Calculated properties

| Formula | Space group | Case | Method | Result | lab value |
|---|---|---|---|---|---|
| tetragonal GaIn4P5 | I-4 | - | r2SCAN+SOC | calculated smallest direct gap 1.208 eV | Ga0.2In0.8P (alloy, F-43m): band gap = 1.54 eV (single crystal, 300 K, direct, absorption) |
| NbW3 | Immm | at 8 GPa | GGA-PBEsol | density of states within about 0.2 eV of the Fermi level 0.385 states/eV per atom; mean Fermi velocity 8.032 10⁵ m/s | - |
| delta-Al3Pd2 | - | - | RPA@r2SCAN | formation energy -0.81 eV per atom | - |
| orthorhombic In2KF7 | Cmmm | - | GGA-PBEsol | calculated band gap 3.84 eV | - |
| tetragonal In6PAs5 | P-4m2 | - | HSE06 hybrid DFT | calculated band gap 0.53 eV | - |
| monoclinic MoCs2O2S2 | C2/c | -3.6% biaxial strain in the (001) plane, other dimensions held | r2SCAN meta-GGA | calculated band gap 2.54 eV | - |
| hexagonal Co3N | P-6m2 | - | WC | magnetic moment 0.92 μB per atom | - |
| orthorhombic Na2GeBr2Cl2 | Cmmm | +2% uniaxial strain along [010] | PET-OMat-S (machine-learned potential) | volume 28.5 Å³ per atom | - |
| cubic Li3SH | Pm-3m | - | DFT-LDA | formation energy -1.12 eV per atom | - |
| orthorhombic ZnCu2Y2 | Immm | on the lattice of Y2Pt2Zn | r2SCAN meta-GGA | density of states within about 0.2 eV of the Fermi level 0.731 states/eV per atom; Drude plasma energy (mean over directions) 4.233 eV; resistivity times mean free path, ρλ (mean over directions) 13.13 10⁻¹⁶ Ω m² | - |
| orthorhombic Sn3SiO8 | Immm | - | HSE06 hybrid DFT | calculated smallest direct gap 3.403 eV | - |
| tetragonal Si3CGe2 | I-4m2 | -3.6% uniaxial strain along [110] | DFT-LDA | volume 16.2 Å³ per atom | - |
| Ca2PdPtGe6 | Amm2 | - | HSE06 hybrid DFT | volume 19.8 Å³ per atom | - |
| KTlGeCl6 | F-43m | - | GGA-PBEsol | Poisson's ratio (Hill average) 0.280; longitudinal speed of sound in a polycrystal 2.808 km/s; transverse speed of sound in a polycrystal 1.553 km/s; elastic Debye temperature 176.1 K | - |
| hexagonal AlC2 | P6/mmm | on the lattice of AlB2 | HSE06 hybrid DFT | lowest optical phonon at the zone centre (negative if imaginary) -1224 cm⁻¹ | - |
| Ni3In2Se2 | R-3m | -2.25% biaxial strain in the (11-20) plane | r2SCAN+rVV10 | volume 16.4 Å³ per atom | - |